Calculated properties

At the r²SCAN level, KNaO in P4/nmm, No. 129 shows a formation energy of -1.28 eV atom⁻¹.